Compound	Space group	System	Theory	Surface energy γ [J m⁻²]
TeS2 (tellurium disulfide)	#5	(40-1) surface	r2SCAN+D4	0.19